{"formula": "ordered GeSe1.5S0.5", "sg": "C2, no. 5", "xc": "GGA-PBE", "remark": "doubtful: it includes the strain energy of another functional's geometry", "energy of mixing ΔE_mix (reference states: GeSe2 and GeS2, both in space group I-42d) [meV atom⁻¹]": 1.994}
{"formula": "Ge2SeS3", "sg": "C2", "xc": "PW91", "remark": "doubtful: it includes the strain energy of another functional's geometry", "energy of mixing ΔE_mix (reference states: GeSe2 and GeS2, both in space group I-42d) [meV atom⁻¹]": 2.147}